Simulation summary

## a parallel bilayer of MoS2 sliding from AbA BcB to AbA CaC stacking, at +1% biaxial strain, sites lettered from the bottom, anions in capitals
optB86b-vdW results
remark: not checked against measurements; sensitive to the choice of valence shells
Eb: 24.90 meV/Å²
sliding activation barrier Ea: 16.07 meV per unit cell
sliding energy barrier per unit area: 1.821 meV/Å²
peak shear stress between the layers: 500 MPa

## a 5-layer stack of BN in Ab Ba Cb Ba Ab stacking, sites lettered from the bottom, anions in capitals
r2SCAN+rVV10 results
remark: not checked against measurements
interlayer adhesion energy per interface: 21.43 meV/Å²
out-of-plane potential difference (top minus bottom, in vacuum): 0.0 mV
vertical 2D polarization (up is positive): 0.000 pC/m

## a 5-layer stack of WS2 in AbA BcB CaC BcB AbA stacking, sites lettered from the bottom, anions in capitals
LDA results
remark: not checked against measurements; the LDA lacks long-range dispersion
interlayer adhesion energy per interface: 12.10 meV/Å²